hafnia (HfO2) in Pca21, #29, H–Ti complex (H_i–Ti_Hf), charge -3, C1 symmetry, atom: the defect's H, with 2 Hf and 5 O as neighbours
functional: r2SCAN
largest eigenvalue of the on-site force-constant matrix (all other atoms held fixed): 8.90 eV/Å²
middle eigenvalue of the on-site force-constant matrix with all other atoms held fixed: 7.21 eV/Å²
lowest eigenvalue of the single-atom Hessian (all other atoms frozen): 4.03 eV/Å²
harmonic zero-point energy difference (H minus D): 72 meV